Q: What does PBEsol give for a (11-20)-oriented surface of TiRh (space group P-6m2, No. 187) (10.0-Å-thick slab)?
A: The density of states within about 0.2 eV of the Fermi energy is 1.288 states/eV per atom.

Task: estimate the PBEsol result for a 2D sheet of Ge2S3Se (remark: doubtful).
Answer: electron affinity 5.66 eV

Task: estimate the MACE-MPA-0 (machine-learned potential) result for Ti4CoIrNi2Si4 (space group Pm).
Answer: G_Hill 82.46 GPa, isotropic Young's modulus in the Voigt–Reuss–Hill (VRH) scheme 213.2 GPa, maximum zone-centre vibrational frequency of the computational cell 401.8 cm⁻¹ and mixing energy relative to Ti2IrNiSi2 and Ti2CoNiSi2 in the P21/m structure 6.539 meV/atom

Task: estimate the SevenNet-0 (machine-learned potential) result for Cu2TlTe2 (space group I4/mmm, No. 139).
Answer: V/N 25.1 Å³ per atom

Task: estimate the PBEsol result for a neutral Ta-on-Li antisite defect (site 1 of 2) in Li2TaNbO6 (space group R3, No. 146) (40-atom supercell) (remark: doubtful).
Answer: total spin magnetic moment of the cell 0.273 μB and maximum site-projected spin moment 0.043 μB

Task: estimate the r2SCAN result for Zr2SiGeO8 (space group Pmmm).
Answer: V/N 10.9 Å³ per atom

Measurements on HfC (NaCl type, Fm-3m) find a density of 12.67 g/cm³ (X-ray density).
Task: estimate the PBEsol result for zincblende HfC.
Answer: length of lattice vector a 4.995 Å, density 10.15 g/cm3, average nearest-neighbor distance 2.163 Å and separation of the closest pair of atoms 2.163 Å

Task: estimate the HSE06@PBE result for the (11-20) surface of Na2ClBr (space group R-3m) (15.9 Å film).
Answer: calculated VBM–CBM gap 5.28 eV

Task: estimate the r2SCAN result for a neutral Hf vacancy in HfTiO4 (space group I-4m2) (30-atom cell).
Answer: average nearest-neighbor outward relaxation at the defect site 0.173 Å and largest host-atom relaxation distance 0.433 Å

Q: What does r2SCAN+SOC give for a neutral Ti-on-W antisite defect in WTiC2 (space group P-6m2, No. 187) (32-atom supercell)?
A: The density of states within about 0.4 eV of the Fermi energy is 0.348 states/eV per atom.

Q: What does LDA give for a neutral Se monovacancy in MoVS2Se2 (space group P-6m2, No. 187) (24-atom supercell)?
A: The density of states within about 0.4 eV of the Fermi energy is 0.450 states/eV per atom, the spin polarisation in the vicinity of the Fermi level is -16.20 %, the total spin magnetic moment of the cell is 2.107 μB and the maximum site-projected spin moment is 0.610 μB.

Task: estimate the PBE result for a (110)-oriented surface of SrZn2Ag (space group P4/mmm, No. 123) (12.1-Å-thick slab) (remark: doubtful: it includes the strain energy of another functional's geometry).
Answer: specific surface energy 0.25 J m⁻²

Task: estimate the r2SCAN result for a neutral O monovacancy (site 2 of 3) in Sn3GeO8 (space group Immm, No. 71) (24-atom supercell, elemental reference states) (remark: doubtful: it includes the strain energy of another functional's geometry).
Answer: formation energy 4.41 eV

Q: What does PBEsol give for a (010)-oriented surface of Ti3MoN2 (space group Imm2, No. 44) (8.3-Å-thick slab)?
A: The work function φ is 3.64 eV.

Task: estimate the AM05 result for an Au-for-Pd substitution (next to 2 In, 3 Mn, 1 Pd and 6 Rh) in MnRh2Pd2In (space group Pm, No. 6) (25% Au doping).
Answer: density of states within about 0.4 eV of the Fermi energy 0.853 states/eV per atom, spin polarisation in the vicinity of the Fermi level 22.28 %, total spin magnetic moment of the cell 7.48 μB and maximum site-projected spin moment 3.568 μB

Q: What does PBE give for a Cu-for-Si substitution (site 3 of 3) in Pt4GeSi3 (space group Pm, No. 6) (on 1 of 12 sublattice sites)?
A: The density of states within about 0.4 eV of the Fermi energy is 0.243 states/eV per atom.

Task: estimate the PBE result for a Sb-for-Se substitution (site 2 of 2) in Sr2SeS (space group P4/nmm, No. 129) (12.5% Sb doping) (remark: doubtful: the moment doesn't fit the electron count, so bands are partly filled on this k-mesh).
Answer: total spin magnetic moment of the cell 0.553 μB and maximum site-projected spin moment 0.151 μB

Task: estimate the vdW-DF-C09 result for a neutral Si vacancy (site 1 of 5) in SnSi5 (space group P-3m1) (36-atom cell, Si-rich) (remark: doubtful: it includes the strain energy of another functional's geometry).
Answer: formation energy 2.64 eV

Task: estimate the PBE+D3(BJ) result for a 2D sheet of As2Se3 (space group R-3m, No. 166) (number of layers: 1).
Answer: electron affinity 4.54 eV

Task: estimate the PBE result for a neutral Ga monovacancy in AgGa2 (space group P4/mmm, No. 123) (24-atom supercell).
Answer: density of states within about 0.4 eV of the Fermi energy 0.357 states/eV per atom

Q: What does PBE give for a neutral Cr-on-Li antisite defect in LiCrAsBr (space group P3m1, No. 156) (36-atom supercell)?
A: The average nearest-neighbor outward relaxation at the defect site is -0.002 Å and the largest host-atom relaxation distance is 0.132 Å.

Task: estimate the PET-MAD-S 1.6 (machine-learned potential) result for a (001)-oriented surface of TaNb2C3 (space group Immm, No. 71) (14.3-Å-thick slab).
Answer: specific surface energy 3.28 J m⁻²

Task: estimate the PBE0@PBE result for a 2D sheet of W2MoS3Se3 (space group Cm, No. 8) (number of layers: 1).
Answer: calculated VBM–CBM gap 2.95 eV

Task: estimate the HSE06 result for a (010)-oriented surface of ScCu3In2O6 (space group C2/m, No. 12) (14.8-Å-thick slab).
Answer: electron affinity 3.06 eV